DFT results

We ran HSE06 on r2SCAN+rVV10 geometries on a freestanding Hf₀.₅Zr₀.₅O₂ membrane with (100) faces and 6 cation layers, derived from the polar oIII polymorph (Pca2_1) (spontaneous polarization along c, Hf/Zr/Hf/Zr plane sequence, top and bottom surfaces each with 4 H₂O added per 26 Å²) (remark: not checked against measurements; the bare film is only metastable; some molecules are loosely bound and turn easily; sensitive to the arrangement of H) and found that its ΔIP vs. bare film (bulk VBM reference, mean of both surfaces) is -2.20 eV.
When an isolated TiO₂(001) slab of 6 cation layers cleaved from bulk anatase (I41/amd) (2×2 slab, coverage of 6 HF per 57 Å² on each face) is calculated with r2SCAN+rVV10 (remark: not checked against measurements; some molecules are loosely bound and turn easily; sensitive to the arrangement of H), the ΔIP vs. bare film (bulk VBM reference, mean of both surfaces) is 1.01 eV.
We ran one-shot HSE06 on r2SCAN+rVV10 orbitals and geometries on a freestanding ZrO₂ membrane with (111) faces and 6 cation layers, derived from the polar oIII polymorph (Pca2_1) (P ∥ c, OH⁻(ads) on the P+ face and H⁺(ads) on the P− face, 1 of each per 46 Å² cell) (remark: not checked against measurements; sensitive to the arrangement of H) and found that its ΔIP vs. bare film (bulk VBM reference, mean of both surfaces) is -0.78 eV.